Simulation summary

Ba2Bi (I4/mmm); a learned potential, which relaxed it where DFT didn't; relaxed volume (MLIP only) 47.92 Å^3/atom; formation energy after relaxation with a machine-learned potential only -0.763 eV atom⁻¹; MLIP E_hull (MLIP-relaxed structure) 190 meV per atom